First-principles data

When AlCpI adsorbed on Al/Cu-terminated θ-CuAl2(101) is calculated with r²SCAN+rVV10//rev-vdW-DF2 (remark: the same calculation in rev-vdW-DF2 missed its lab check; some starts fell apart, so it may be short-lived), the formation energy (reference phases: Al(s), CH4(g), HI(g), H2(g)) is 4.20 eV.